compound  space group  method  net magnetic moment μ [μB/atom]
K2MnSO4F3  P2_1/c  r²SCAN+U  0.00